{"formula": "Zn5Se2Te3", "sg": "R3m, rhombohedral", "case": "biaxial ε∥ = -2%, (10-10) plane", "xc": "DFT (PBE)", "volume [Å³ per atom]": 26.4}